We ran AMSET (r2SCAN's bands fitted to HSE06's, with spin-orbit coupling) on Cu3NbPdTe4 (space group P-43m) (temperature: 300, bands: hse06, carriers: electrons, doping: 19) and found that its rate at which polar phonons scatter electrons in the pure crystal at 300 K is 9.5 per ps and its Seebeck coefficient with 10¹⁹ electrons per cm³ at 300 K by AMSET is -507 μV/K.